Simulation summary

compound; system; theory; remark; result
p(2×2)-reconstructed Si(100) (initially bare, buckled dimers) after an uptake of 13.5 F atoms nm⁻²; one impact of a neutral 25 eV Kr atom, incident along the normal, aimed at a point 0.1 Å from the highest Si atom, on a line that passes 1.30 Å from F 0.8 Å above the top and 1.50 Å from F 0.6 Å above the top, slab at 0 K, depths below the host's highest atom, negative above it; r²SCAN molecular dynamics; one trajectory, not a mean; "kinetic energy (KE) of the bombarding particle after 88 fs 0.13 eV; kinetic energy (KE) of the bombarding particle after 130.3 fs 0.42 eV; kinetic energy (KE) of the bombarding particle after 171.8 fs 0.53 eV; kinetic energy (KE) of the bombarding particle after 212.2 fs 0.58 eV; kinetic energy (KE) of the bombarding particle after 253.8 fs 0.62 eV; kinetic energy (KE) of the bombarding particle after 295.8 fs 0.63 eV"
hydroxylated monoclinic HfO2(001), with 7.6 bridging OH per nm², after adding 7.6 HF per nm²; one impact of a neutral 25 eV Ar atom, incident along the normal, aimed at a point 0.1 Å from the highest Hf atom, on a line that passes 0.70 Å from F at the top and 1.99 Å from H at the top, slab at 0 K, at the moment of the greatest force on the projectile; r²SCAN molecular dynamics; "the total energy wasn't well conserved; one trajectory, not a mean"; instantaneous projectile kinetic energy 13.73 eV